## amorphous In-Zn oxide (In:Zn = 2:1), In atom (neighbours O at 2.08, 2.15, 2.19, 2.25 and 2.61 Å; H at 1.82 Å; nearest metal In at 3.04 Å; 1.82 Å from the defect) at interstitial H (charge -1; as H on metal; nearest metals In at 1.8 Å, In at 1.9 Å, Zn at 2.6 Å, In at 3.2 Å and Zn at 3.5 Å)
r2SCAN results
remark: not checked against measurements; a learned potential made the glass; usually not the lowest form at this charge; without the cell's charged background, about 0.2 eV higher per unit of positive charge; with the core hole its sign may differ
initial-state In 1s binding-energy shift (relative to its element's mean in the defect-free film): 0.28 eV
initial-state In 1s binding-energy shift (relative to the same atom without the defect): 0.19 eV